Computed values

Q: What does LAK on r²SCAN geometries give for a Ga atom (bonded to 4 O; 3.35 Å from the defect) at an O vacancy holding one H (charge -1; as H on metal; the missing O was bonded to 1 Ga and 3 Zn; nearest metals Zn at 1.8 Å, Zn at 1.9 Å, Zn at 2.0 Å, Ga at 3.0 Å and In at 3.3 Å) in am-InGaZnO₄ (remark: such values missed their lab check; a learned potential made the glass; it may ionize in a larger cell; metals trap two of the electrons, and in HSE06 such forms are almost never as stable as charge +1)?
A: The NQCC C_Q for Ga-71 is -9.6 MHz.